Calculated properties

1. SiH₂Cl₂/fluorinated MgO(111), 13.1 nm⁻² bridging F, coverage 1.09 × 10¹⁴ cm⁻², molecular state: r²SCAN+rVV10 shortest nonbonded Cl···Mg distance between adsorbate Cl and surface Mg 3.90 Å, maximum change in Si–H bond length upon adsorption -0.001 Å, maximum change in Si–Cl bond length upon adsorption 0.001 Å